First-principles data

single Ag interstitial in amorphous SiO₂ containing one OH group for every six Si atoms, +1 charge state, Fermi level at the middle of the gap, averaged over supercells using the most stable site in each / HSE06 on r²SCAN geometries (remark: not checked against measurements; the glass is a bond-switching model) / solution energy relative to a free Ag atom -1.42 eV